Computed values

Task: estimate the WC result for PbGeP2 [I-42d, no. 122] (remark: doubtful: it includes the strain energy of another functional's geometry).
Answer: ΔHf 0.12 eV/atom

Task: estimate the r2SCAN result for Sc2STeSe [P2/m] (remark: doubtful: it includes the strain energy of another functional's geometry).
Answer: ΔHf -1.80 eV/atom

Q: What does r2SCAN+rVV10 give for Ti2WNi [P4/mmm, no. 123]?
A: The ΔHf is -0.19 eV/atom.

Task: estimate the HSE06 result for ZrZnGa2 [P4/mmm].
Answer: ΔHf -0.55 eV/atom

Task: estimate the r2SCAN result for ZnSiBi2 [I-42d, no. 122].
Answer: ΔHf 0.20 eV/atom

Task: estimate the PBEsol result for KPS [P21/m].
Answer: ΔHf -0.65 eV/atom

Task: estimate the r2SCAN+D4 result for ordered Cs0.25Rb0.75AsH [P1, no. 1].
Answer: ΔHf -0.38 eV/atom

Task: estimate the r2SCAN result for Li7P [Fm-3m, no. 225].
Answer: ΔHf -0.13 eV/atom